At the DFT (r2SCAN) level, the Cr-Ga compound Cr3Ga [Fm-3m] shows an imaginary part of the interband dielectric function at 3 eV of 19 and an imaginary part of the interband dielectric function at 5 eV of 10.

According to DFT (r2SCAN), NbRuRhAu [Pmmm] has an imaginary part of the interband dielectric function at 0.5 eV of 36, an imaginary part of the interband dielectric function at 0.75 eV of 36, an imaginary part of the interband dielectric function at 1 eV of 37, an imaginary part of the interband dielectric function at 1.25 eV of 45, an imaginary part of the interband dielectric function at 1.5 eV of 56 and an imaginary part of the interband dielectric function at 2 eV of 43.